At the r2SCAN+rVV10 level, the reaction PH3(g) → PH2* + H* (dissociative adsorption; PH2 goes to the Ge atom and H to the P atom) at the two atoms of one dimer (bare Ge and bare P) on clean Ge(001)-2x1 (2.56 nm² cell) shows a transition-state interatomic distance of the P–Ge bond made in the reaction of 2.37 angstrom, a transition-state interatomic distance of the H–P bond made in the reaction of 1.83 angstrom, a TS bond length of the P–H bond that is cleaved of 1.64 angstrom and a lower limit of the transition-state imaginary frequency of 970 1/cm.

At the r2SCAN+rVV10 level, the reaction PH3(g) + H* → PH2* + H2(g) (exchange with a surface group; the two bonds swap partners) at a surface Ge atom on Ge(001)-(2×1)-H surface (2.56 nm² cell) shows a transition-state interatomic distance of the P–Ge bond made in the reaction of 2.74 angstrom, a TS distance between the two H atoms that become bonded of 0.99 angstrom, a TS bond length of the P–H bond that is cleaved of 1.67 angstrom, a TS bond length of the Ge–H bond that is cleaved of 1.87 angstrom and a lower limit of the transition-state imaginary frequency of 1180 1/cm.

At the r2SCAN+rVV10 level, the reaction PH3(g) → PH2* + H* (dissociative adsorption) at two neighbouring rebonded atoms at a step's foot (bare Ge and bare Ge) on otherwise H-passivated Si(001)-2×1 surface with rebonded SB steps (4.73 nm² cell) shows a transition-state interatomic distance of the P–Ge bond made in the reaction of 2.33 angstrom, a transition-state interatomic distance of the H–Ge bond made in the reaction of 1.95 angstrom, a TS bond length of the P–H bond that is cleaved of 1.65 angstrom and a lower limit of the transition-state imaginary frequency of 738 1/cm.